Computed values

BeMg2SeTe2 (Imm2), +1.2% biaxial strain in the (010) plane by HSE06 -> onset of strong absorption (10 per μm) 4.268 eV, reflectance at 589 nm 17.34 %, refractive index at 589 nm 2.427, extinction coefficient at 589 nm 0.000, refractive index at 193 nm 2.347, extinction coefficient at 193 nm 2.347
HfZrFe4 (P-3m1), on the lattice of HfTiFe4 by PBEsol -> transverse speed of sound in a polycrystal 2.758 km/s, elastic Debye temperature 387.6 K
MgFeSn (P4/nmm, no. 129), 90° spin-spiral state by PBEsol -> magnetic moment 0.00 μB per atom
O (Cmme, no. 67) by rVV10 (remark: doubtful) -> mean distance to the nearest neighbour 1.226 Å, lattice constant b 7.669 Å, lattice constant c 4.037 Å
C4H16Cl6N2Pt (Immm, no. 71), -1.6% [100] uniaxial strain by r²SCAN+D3(BJ) -> energy relative to the unstrained cell 0.224 meV/atom, uniaxial stress, positive in tension -0.342 GPa
L12 Ni3Sn by LDA (remark: doubtful: the average over energy may be far from the value at the Fermi level itself, and can even change the other way) -> density of states within about 0.2 eV of the Fermi level 0.705 states/eV per atom
CI3F (Pnma) by r²SCAN+D3(BJ) (remark: doubtful) -> electron effective mass 1.90 electron masses
K2PdF3Cl (Amm2, no. 38) by WC (remark: without LO-TO splitting) -> highest zone-center phonon 523 cm⁻¹
Li3VO4 (C2/m, no. 12) by PBEsol -> mean distance from the V site to its 6 nearest neighbours 1.887 Å
MgCuZn2Se4 (I-42m, no. 121), +1% [100] uniaxial strain by PET-OMat-S (machine-learned potential) -> energy relative to the unstrained cell 0.233 meV/atom, uniaxial stress, positive in tension 0.296 GPa
Mg2Sc2Pt3 (R-3m, no. 166) by r2SCAN -> lattice constant a 4.578 Å, lattice constant c 21.45 Å, density 9.258 g/cm³, mean distance to the nearest neighbour 2.699 Å, shortest distance from Pt to its first shell of neighbours 2.668 Å, longest distance from Pt to its first shell of neighbours 3.137 Å
C6H18B3Cl6N3Ge3 (R3c, no. 161) by HSE06+D3(BJ) -> calculated band gap 6.12 eV